Relaxed structures from a DFT study of one He atom on free-standing monolayer 1H-MoS2 with a vacancy of one Mo and three of its S neighbours (cut from the upper face)

They can include metastable forms, forms that only their symmetry keeps from distorting, and reference structures, such as a clean host or a free molecule. Many lattices were held, and may come from another functional. Learned potentials proposed many of the starting structures, and made any amorphous part.

A sheet (1 He, 26 Mo and 51 S atoms), relaxed in r2SCAN+rVV10:
78
Lattice="14.2902 8.2505 0 -14.2902 8.2505 0 0 0 17" pbc="T T F"
S -3.205 1.85 5.103
S -1.615 4.602 5.135
S 9.497 7.347 5.135
S -4.791 4.583 5.224
S 1.641 4.573 5.178
S 4.78 4.59 5.221
S -9.569 7.339 5.231
S -6.362 7.326 5.23
S -3.189 7.334 5.212
S 0.006 7.325 5.206
S 3.189 7.34 5.22
S 6.344 7.345 5.212
S -11.087 10.058 5.188
S -7.927 10.085 5.22
S -4.762 10.069 5.22
S -1.586 10.066 5.221
S 1.592 10.072 5.22
S 4.764 10.096 5.23
S 7.925 10.107 5.224
S -6.341 12.833 5.207
S -3.141 12.793 5.179
S 0.036 12.823 5.188
S 3.15 12.868 5.231
S -7.974 4.604 5.252
S 0.068 1.597 5.596
S -1.35 15.644 5.597
Mo -1.599 2.764 6.607
Mo 11.096 8.252 6.607
Mo 1.648 2.787 6.723
Mo 0.007 5.46 6.734
Mo -1.59 13.68 6.723
Mo -4.725 13.765 6.734
Mo -4.745 2.739 6.761
Mo -9.577 5.529 6.802
Mo -6.365 5.502 6.797
Mo -3.178 5.495 6.761
Mo 3.188 5.51 6.781
Mo 6.367 5.512 6.77
Mo -4.768 8.242 6.786
Mo -1.59 8.23 6.769
Mo 1.593 8.237 6.775
Mo -11.123 8.299 6.784
Mo -7.945 8.254 6.781
Mo 4.768 8.258 6.786
Mo 7.942 8.255 6.761
Mo -9.512 11.007 6.776
Mo -6.337 11.002 6.776
Mo -3.178 10.984 6.781
Mo 0.001 10.985 6.775
Mo 3.169 11.004 6.78
Mo 6.343 11.011 6.797
Mo 1.541 13.733 6.784
S -13.118 7.573 7.641
S -3.021 1.744 8.244
S 3.135 1.859 8.342
S -1.566 4.497 8.263
S -4.749 4.564 8.329
S 1.57 4.565 8.317
S 4.784 4.591 8.334
S 7.979 4.608 8.311
S -3.171 7.311 8.335
S -0.001 7.287 8.31
S 3.18 7.334 8.344
S 6.372 7.341 8.336
S -9.585 7.395 8.346
S 9.612 7.358 8.263
S -7.928 10.094 8.334
S -4.761 10.079 8.345
S -1.584 10.062 8.334
S 1.584 10.069 8.334
S 7.963 10.081 8.33
S -3.168 12.858 8.317
S -0.043 12.856 8.342
S 3.093 12.854 8.346
S -7.969 4.6 8.354
S -6.361 7.336 8.351
S 4.756 10.091 8.351
He -1.032 0.605 11.897

A sheet (1 He, 26 Mo and 51 S atoms), relaxed in r2SCAN+rVV10:
78
Lattice="14.2902 8.2505 0 -14.2902 8.2505 0 0 0 17" pbc="T T F"
S -3.197 1.866 5.906
S -1.608 4.617 5.939
S 9.505 7.362 5.936
S -4.784 4.599 6.027
S 1.648 4.587 5.981
S 4.787 4.603 6.023
S 7.957 4.597 6.008
S -6.354 7.341 6.033
S -3.182 7.348 6.015
S 0.013 7.338 6.009
S -9.562 7.352 6.034
S 3.196 7.353 6.021
S 6.352 7.358 6.014
S -11.08 10.071 5.991
S -7.92 10.099 6.023
S -4.755 10.083 6.021
S -1.578 10.08 6.022
S 1.601 10.085 6.021
S 4.772 10.109 6.032
S 7.933 10.122 6.026
S -3.133 12.807 5.979
S 0.044 12.836 5.988
S 3.158 12.88 6.033
S -7.967 4.617 6.055
S 0.074 1.612 6.402
S -1.343 15.658 6.397
Mo -1.591 2.78 7.411
Mo 11.104 8.267 7.409
Mo 1.656 2.801 7.526
Mo 0.014 5.474 7.537
Mo 9.572 5.529 7.535
Mo -1.581 13.693 7.523
Mo -4.737 2.754 7.564
Mo 4.785 2.77 7.578
Mo -9.57 5.542 7.604
Mo -6.357 5.516 7.6
Mo -3.171 5.51 7.565
Mo 3.196 5.523 7.583
Mo 6.375 5.525 7.571
Mo -1.583 8.245 7.572
Mo -11.115 8.312 7.586
Mo -7.937 8.268 7.584
Mo -4.76 8.257 7.589
Mo 1.601 8.251 7.577
Mo 4.776 8.271 7.588
Mo 7.95 8.269 7.563
Mo -6.33 11.017 7.577
Mo -3.17 10.999 7.582
Mo 0.01 10.998 7.576
Mo 3.177 11.016 7.582
Mo 6.35 11.024 7.599
Mo 1.549 13.746 7.584
S -13.113 7.587 8.438
S -3.014 1.758 9.048
S 3.142 1.872 9.145
S -1.559 4.513 9.067
S -4.742 4.579 9.133
S 1.578 4.579 9.12
S 4.792 4.605 9.136
S 7.986 4.622 9.112
S -3.164 7.327 9.138
S 0.006 7.301 9.113
S 3.188 7.346 9.146
S -9.578 7.408 9.149
S 6.38 7.354 9.137
S 9.619 7.371 9.065
S -7.921 10.108 9.136
S -4.753 10.095 9.146
S -1.576 10.077 9.135
S 1.592 10.083 9.136
S 7.97 10.094 9.132
S -3.16 12.873 9.118
S -0.036 12.869 9.142
S 3.1 12.867 9.148
S -7.962 4.614 9.156
S -6.354 7.351 9.154
S 4.764 10.104 9.154
He -1.563 15.567 11.094

A sheet (1 He, 26 Mo and 51 S atoms), relaxed in r2SCAN+rVV10:
78
Lattice="14.2902 8.2505 0 -14.2902 8.2505 0 0 0 17" pbc="T T F"
He 1.562 15.572 5.914
S -3.205 1.851 7.836
S -1.615 4.603 7.867
S 1.64 4.574 7.91
S -3.189 7.334 7.944
S 0.005 7.325 7.939
S 6.344 7.345 7.944
S 9.496 7.348 7.867
S -11.087 10.059 7.919
S -6.341 12.834 7.939
S -3.141 12.793 7.91
S 0.035 12.823 7.92
S -7.975 4.604 7.984
S -4.792 4.584 7.956
S 4.779 4.591 7.953
S -9.57 7.34 7.963
S -6.362 7.327 7.962
S 3.188 7.341 7.951
S -7.927 10.086 7.952
S -4.763 10.07 7.951
S -1.586 10.066 7.953
S 1.592 10.073 7.952
S 4.764 10.097 7.962
S 7.924 10.108 7.956
S 3.149 12.869 7.963
S 0.067 1.598 8.329
S -1.35 15.644 8.33
Mo -1.598 2.766 9.339
Mo 11.096 8.252 9.34
Mo -4.745 2.74 9.493
Mo 1.648 2.788 9.454
Mo 4.777 2.757 9.507
Mo -9.578 5.53 9.533
Mo -6.365 5.503 9.528
Mo -3.179 5.496 9.493
Mo 0.006 5.461 9.466
Mo 3.188 5.511 9.513
Mo 6.367 5.513 9.502
Mo -4.769 8.243 9.518
Mo -1.591 8.231 9.502
Mo 1.592 8.238 9.507
Mo -11.123 8.3 9.515
Mo -7.945 8.255 9.512
Mo 4.768 8.259 9.518
Mo 7.941 8.256 9.493
Mo -6.338 11.003 9.507
Mo -3.178 10.985 9.513
Mo 0.001 10.985 9.508
Mo 3.169 11.004 9.512
Mo 6.342 11.012 9.528
Mo -1.59 13.68 9.455
Mo 1.54 13.733 9.516
Mo -4.726 13.765 9.466
S -13.12 7.575 10.368
S -3.021 1.744 10.977
S -1.567 4.499 10.995
S 1.57 4.566 11.049
S 7.978 4.608 11.043
S -0.002 7.287 11.043
S 9.61 7.358 10.996
S -3.169 12.858 11.049
S 3.135 1.86 11.074
S -7.97 4.601 11.085
S -4.75 4.565 11.062
S 4.783 4.592 11.066
S -6.362 7.337 11.083
S -3.172 7.312 11.067
S 3.18 7.334 11.076
S 6.372 7.342 11.067
S -9.586 7.395 11.078
S -7.929 10.095 11.066
S -4.762 10.08 11.076
S -1.585 10.062 11.066
S 1.584 10.07 11.066
S 4.756 10.092 11.083
S 7.962 10.081 11.062
S -0.043 12.856 11.074
S 3.093 12.854 11.078
